Computed values

DFT (PBEsol) predicts that AgFe$_{2}$GaTe$_{4}$ (space group P1, triclinic) (remark: not the ground state) has a formation enthalpy of 0.11 eV per atom. MS2 gives Ni$_{3}$In$_{2}$ (space group P$\bar{3}$m1, trigonal) (remark: doubtful: it includes the strain energy of another functional's geometry) a formation enthalpy of 0.01 eV per atom. rev-vdW-DF2 gives Y$_{2}$CBrCl (space group Cm, monoclinic) (Cm order) a formation enthalpy of -1.64 eV per atom. r2SCAN meta-GGA predicts that Co$_{8}$NiPd (space group P3m1, trigonal) (remark: doubtful: it includes the strain energy of another functional's geometry) has a formation enthalpy of 0.03 eV per atom. DFT (PBEsol) predicts that CaNiOS (space group Cmc2$_{1}$, orthorhombic) has a formation enthalpy of -1.57 eV per atom. RPA@r2SCAN predicts that LiNbIrAl (space group F$\bar{4}$3m, cubic) has a formation enthalpy of -0.68 eV per atom. RPA@r2SCAN predicts that Ni$_{2}$Mo$_{2}$Si$_{3}$Ge (space group P4mm, tetragonal) has a formation enthalpy of -0.06 eV per atom. SevenNet-0+D3(BJ) (machine-learned potential) gives Cs$_{2}$CaMgAg$_{2}$S$_{4}$ (space group C222, orthorhombic) a formation enthalpy of -1.17 eV per atom. PET-OMAD-S (machine-learned potential) gives MgCd$_{2}$S$_{2}$Se (space group I4mm, tetragonal) a formation enthalpy of -0.79 eV per atom. SevenNet-0+D3(BJ) (machine-learned potential) gives CaY2ZrO6 (space group R3) a formation enthalpy of -3.48 eV per atom. SevenNet-l3i5 (machine-learned potential) predicts that LiNi3C (space group Pm-3m) has a formation enthalpy of -0.17 eV per atom. r2SCAN meta-GGA predicts that Cs$_{2}$PdSe$_{2}$ (space group Immm, orthorhombic) has a formation enthalpy of -1.06 eV per atom. SOGGA11 predicts that InSbSeTe$_{2}$ (space group R$\bar{3}$m, rhombohedral) (R-3m order with 0% unlike pairs) (remark: doubtful: it includes the strain energy of another functional's geometry) has a formation enthalpy of -0.20 eV per atom. DFT (PBEsol) gives VMnPt4Al2 (space group P4mm) a formation enthalpy of -0.67 eV per atom. DFT (PBEsol) gives TiPdGe (space group P-6m2) a formation enthalpy of -0.71 eV per atom. vdW-DF3-opt2 predicts that Ca$_{2}$Pt$_{2}$Zn (space group Immm, orthorhombic) (remark: doubtful: it includes the strain energy of another functional's geometry) has a formation enthalpy of -0.90 eV per atom. DFT-LDA gives C$_{6}$H$_{2}$I$_{4}$ (space group P2$_{1}$/c, monoclinic) (remark: doubtful: it includes the strain energy of another functional's geometry) a formation enthalpy of 0.11 eV per atom. DFT (PBEsol) predicts that CdHfF$_{6}$ (space group P4/mmm, tetragonal) has a formation enthalpy of -2.92 eV per atom. DFT (PBEsol) predicts that BaVCoP$_{2}$ (space group I$\bar{4}$m2, tetragonal) has a formation enthalpy of -0.90 eV per atom. DFT (PBEsol) gives YRh2AlGe (space group P4/nmm) a formation enthalpy of -0.93 eV per atom. PET-MAD-S 1.6 (machine-learned potential) gives Li$_{2}$InBS$_{4}$ (space group Aem2, orthorhombic) a formation enthalpy of -1.00 eV per atom. HSE06 hybrid DFT predicts that Ag$_{4}$Zn$_{2}$SiGeSe$_{4}$Te$_{4}$ (space group C2, monoclinic) has a formation enthalpy of -0.37 eV per atom. WC gives Cs$_{3}$H$_{2}$F (space group Cmmm, orthorhombic) a formation enthalpy of -1.22 eV per atom. PET-OMat-S (machine-learned potential) predicts that Na$_{3}$Ba$_{2}$SrAsSb$_{2}$ (space group Amm2, orthorhombic) has a formation enthalpy of -0.84 eV per atom. r2SCAN-L predicts that MnFe$_{2}$PdCo$_{2}$ (space group P4mm, tetragonal) (remark: doubtful: it includes the strain energy of another functional's geometry) has a formation enthalpy of -0.11 eV per atom. PET-OMat-S (machine-learned potential) gives Zr$_{2}$CoNiSi$_{2}$ (space group C2/m, monoclinic) a formation enthalpy of -0.82 eV per atom. SOGGA predicts that SnPt$_{3}$S$_{8}$ (space group C2/m, monoclinic) (remark: doubtful: it includes the strain energy of another functional's geometry) has a formation enthalpy of -0.44 eV per atom. PBEsol+D3(BJ) predicts that AuPO$_{2}$ (space group Pm, monoclinic) (remark: doubtful: it includes the strain energy of another functional's geometry) has a formation enthalpy of -1.04 eV per atom. r2SCAN meta-GGA predicts that IrCu3Al6 (space group P3m1) has a formation enthalpy of -0.45 eV per atom. PET-OMat-S (machine-learned potential) gives MnAlSn (space group P4/nmm, tetragonal) a formation enthalpy of -0.09 eV per atom. PET-MAD-S 1.6 (machine-learned potential) gives InGa3Al2As2Sb4 (space group P1) (P1 order with 43% unlike pairs) a formation enthalpy of -0.30 eV per atom. SCAN gives TaAlSi (space group P3112) (remark: doubtful: it includes the strain energy of another functional's geometry) a formation enthalpy of -0.32 eV per atom.